DFT results

Compound; Symmetry; System; Functional; Remark; Surface energy [J/m2]
antiperovskite Sr₃GeO; Pnma; (001) facet, d_slab = 7.1 Å; HSE06; doubtful: it includes the strain energy of another functional's geometry; 0.56
ZnSr₄; I4/m; (001) facet, d_slab = 8.0 Å; PBEsol; -; 0.54
ZrCoGe; Pnma; (001) surface, 14.3 Å film; SOGGA; doubtful: it includes the strain energy of another functional's geometry; 2.73
AlIn₂PAs₂; P-3m1; (10-10) facet, d_slab = 6.7 Å; PET-OMat-S (machine-learned potential); -; 0.24
MoHfGe; Pnma; (001) facet, d_slab = 8.3 Å; PET-OMat-S (machine-learned potential); -; 2.08
Al₃RuNb₂; P6₃/mmc; (10-10) facet, d_slab = 13.4 Å; optB88-vdW; doubtful: it includes the strain energy of another functional's geometry; 1.89
Cu₃Ir; P6₃/mmc; (10-10) facet, d_slab = 13.4 Å; HSE06; doubtful: it includes the strain energy of another functional's geometry; 2.00
Ti₆CBi₂; I4/mmm; (101) facet, d_slab = 4.8 Å; HSE06; doubtful: it includes the strain energy of another functional's geometry; 1.16
ordered Sr₂.₅Ca₀.₅Zn₂; P4/mmm; (101) facet, d_slab = 11.3 Å; r2SCAN+D3(BJ)-ATM; -; 0.77
RhAsS; P213; (001) surface, 14.4 Å film; PBEsol; -; 1.33
In₂ZnPd₈; C2/m; (110) facet, d_slab = 3.9 Å; WC; doubtful: it includes the strain energy of another functional's geometry; 1.80
ordered GeS₀.₄Se₀.₄Te₀.₂; R3m; (11-20) facet, d_slab = 7.8 Å; LDA; doubtful: it includes the strain energy of another functional's geometry; 0.44
RhTi₂Si₂; P4/mbm; (100) facet, d_slab = 9.1 Å; HSE06; doubtful: it includes the strain energy of another functional's geometry; 2.50
GaRhLa; P4/nmm; (100) facet, d_slab = 6.4 Å; r2SCAN+D3(BJ)+SOC; -; 1.26
cotunnite-type manganous fluoride; -; (001) facet, d_slab = 6.9 Å; vdW-DF2; "not the ground state; doubtful: it includes the strain energy of another functional's geometry"; 0.26
Pd4Ag; R-3m; (10-11) surface, 7.1 Å film; PET-OMat-S (machine-learned potential); -; 1.40
Au2Sn3; R-3c; (10-11) surface, 5.9 Å film; PET-MAD-S 1.6 (machine-learned potential); -; 0.48
Bi₂SnHg; R-3m; (11-20) facet, d_slab = 8.8 Å; optB86b-vdW; doubtful: it includes the strain energy of another functional's geometry; 0.52
BaCaS2; P63/mmc; (11-20) surface, 8.3 Å film; r2SCAN+rVV10+SOC; -; 0.83
Ta₂CN; P3m1; (11-20) facet, d_slab = 9.7 Å; LDA; doubtful: it includes the strain energy of another functional's geometry; 1.99
ordered Mg₀.₅Zn₀.₅S; I-42d; (110) facet, d_slab = 7.8 Å; r2SCAN+D4; -; 0.70
AgYS₂; C2; (100) facet, d_slab = 13.3 Å; r2SCAN; -; 0.59
Zn₄RuLa₂; P4/nmm; (100) facet, d_slab = 7.1 Å; PET-OMat-S (machine-learned potential); -; 0.87
Ca₃Sr₂Ba₂; P-1; (001) facet, d_slab = 17.4 Å; r2SCAN+SOC; doubtful: it includes the strain energy of another functional's geometry; 0.47